Computed values

AM05 gives In2Ga6N7Sb (Pm) a density of states within about 0.4 eV of the Fermi level of 0.101 states/eV per atom.
DFT-HSE06 predicts that a W-on-Mg substitution (W_Mg) in akimotoite (MgSiO3) (R-3) (1 in 14) has a calculated widest gap near the Fermi level of 4.447 eV, a calculated gap between filled and empty levels of 1.767 eV, a net spin moment of the cell of 2 μB and a largest spin moment on one atom of 1.489 μB. Measurements on undoped MgSiO3 (enstatite, Pbca) find a band gap of 8.8 eV (300 K, normal-incidence specular reflectance).
ωB97X predicts that Li4HfTi3Rh4Pb4 (P-43m) has an onset of strong absorption (10 per μm) of 5.671 eV, a reflectance at 589 nm of 27.09 %, a refractive index at 589 nm of 3.171, an extinction coefficient at 589 nm of 0.000, a refractive index at 193 nm of 4.723 and an extinction coefficient at 193 nm of 3.201.
r2SCAN+SOC gives a La-on-Hf substitution (La_Hf) (12-fold site) in Hf5Te4 (I4/m) (1 in 15) a density of states within about 0.4 eV of the Fermi level of 0.583 states/eV per atom.